PBEsol gives Mn8Ge (I4/mmm) (+1.6% biaxial strain in the (001) plane, other dimensions held) a DOS near EF (about ±0.2 eV) of 1.229 states/eV per atom, a strain energy of 9.479 meV atom⁻¹ and a mean in-plane stress (negative in compression) of 8.520 GPa.
r²SCANh gives C10H10Cl2CdN6O2 (P-1) (+2.4% biaxial strain in the (001) plane, other dimensions held) a theoretical direct gap Eg,dir of 3.784 eV.
vdW-DF2 predicts that Ag7Mo (I4/mmm) (remark: not the ground state; doubtful: the run may have ended in a false, metastable or unconverged electronic or spin state) has a DOS near EF (about ±0.4 eV) of 0.959 states/eV per atom and a largest single-site spin moment (m_max) of 0.169 μ_B.
GFN1-xTB (tight binding) gives anti-CdI2-type Ti2O (+6.75% shear strain between [0001] and [1-100]) a DOS near EF (about ±0.2 eV) of 2.275 states/eV per atom, a mean Fermi speed of 0.782 10⁵ m/s, a strain energy of 13.35 meV atom⁻¹ and a shear stress component of 5.033 GPa.
r2SCAN gives Cu5W (P-62m) (on the lattice of WNi5) an average nearest-neighbour interatomic distance of 2.493 angstrom and an average nearest-neighbor distance at the 12-coordinate Cu site of 2.512 angstrom.
PBEsol gives HfAg2S2Se (C2/m) an average nearest-neighbor distance at the 7-coordinate Ag site of 2.768 angstrom.
AM05 predicts that Ti2MnSe4 (C2/m) (spins up-up-down) has a total magnetic moment per atom of 0.17 μB per atom.
r2SCAN gives MnCo4Pt (P2/m) (+3% uniaxial strain along [100]) a theoretical energy gap of 0.00 eV.